Within r2SCAN, Zn(Ga)-Si(Ga) in gallium nitride (charge 0, C1 symmetry, local vibrational mode: the 3rd highest of 8, mainly a stretch of N-Si) (remark: may lie within the host's longitudinal optical band) is found to have a modal KE fraction (N neighbour, 1.78 Å from defect Si) of 0.55, a fraction of the mode's kinetic energy localized on the defect's Si atom of 0.12, a fractional contribution to the mode's kinetic energy from the larger contributor of 2 nitrogen atoms 1.79 Å from the defect's silicon of 0.11, a KE(N)/KE(mode) for N at 1.79 Å from defect Si (lower ratio of 2 such atoms) of 0.03 and a modal KE fraction (N neighbour, 1.74 Å from defect Si) of 0.02.

Within r2SCAN, B on Ge's site next to interstitial O in diamond-cubic Ge (Fd-3m) (at the measured lattice, charge -1, C1 but nearly Cs symmetry, local vibrational mode: the 3rd highest of 5, mainly a stretch of Ge-B) is found to have a fraction of the mode's kinetic energy localized on the defect's B atom of 0.92, a mode KE fraction on one Ge (2.15 Å from defect B) of 0.05, a fraction of the mode's kinetic energy localized on the defect's O atom of 0.02 and a vibration angle of the defect's B atom from a ⟨111⟩ direction of 2 °.